Q: What does HSEsol give for MnBO$_{3}$ (space group R-3c, no. 167) (on the lattice of YbBO3)?
A: The net magnetic moment μ is 0.80 Bohr magnetons per atom.

Q: What does GGA-PBEsol give for Ca$_{2}$CrO$_{4}$ (space group I4/mmm, no. 139) (spins ferromagnetic)?
A: The net magnetic moment μ is 0.27 Bohr magnetons per atom.

Q: What does PBEsol+SOC give for Rh$_{2}$CoGe (space group I4/mmm, no. 139)?
A: The net magnetic moment μ is 0.52 Bohr magnetons per atom.

Task: estimate the GGA-PBEsol result for Hf4Fe3Rh (space group Pmmm).
Answer: net magnetic moment μ 0.10 Bohr magnetons per atom

Task: estimate the r²SCAN result for WCo3 (space group R-3m).
Answer: net magnetic moment μ 0.36 Bohr magnetons per atom

Task: estimate the r²SCAN result for HfTiV$_{2}$Pd$_{12}$ (space group I4/mmm, no. 139).
Answer: net magnetic moment μ 0.19 Bohr magnetons per atom

Task: estimate the r²SCAN result for CsCrV$_{2}$O$_{7}$ (space group P2/c, no. 13).
Answer: net magnetic moment μ 0.27 Bohr magnetons per atom

Task: estimate the r²SCAN result for MnIr4CuGe2 (space group P4/mmm) (remark: not the ground state; doubtful).
Answer: net magnetic moment μ 0.00 Bohr magnetons per atom

Task: estimate the r²SCAN result for Co$_{3}$Ni$_{7}$ (space group Amm2, no. 38) (+1% uniaxial strain along [100]).
Answer: net magnetic moment μ 1.04 Bohr magnetons per atom

Q: What does r²SCAN give for MnCu$_{4}$Hg$_{5}$ (space group P4/mmm, no. 123) (-1.2% biaxial strain in the (001) plane)?
A: The net magnetic moment μ is 0.41 Bohr magnetons per atom.

Q: What does r2SCAN+rVV10 give for VSi$_{2}$C$_{3}$ (space group Cm, no. 8)?
A: The net magnetic moment μ is 0.17 Bohr magnetons per atom.

Q: What does r²SCAN give for Mn3Sn (space group P63/mmc) (+2.4% shear strain between [0001] and [1-100])?
A: The net magnetic moment μ is 2.80 Bohr magnetons per atom.

Task: estimate the GGA-PBEsol result for Ti$_{2}$CrMo (space group P4/mmm, no. 123).
Answer: net magnetic moment μ 0.47 Bohr magnetons per atom

Q: What does GGA-PBEsol give for CrFe$_{5}$Al$_{4}$ (space group P4/mmm, no. 123) (+2.25% uniaxial strain along [001]) (remark: doubtful)?
A: The net magnetic moment μ is 0.15 Bohr magnetons per atom.

Q: What does GGA-PBEsol give for Ni$_{5}$CoCu$_{4}$Bi$_{2}$ (space group Cm, no. 8)?
A: The net magnetic moment μ is 0.22 Bohr magnetons per atom.

Task: estimate the HSE result for MnTe2 (space group Pnnm).
Answer: net magnetic moment μ 0.00 Bohr magnetons per atom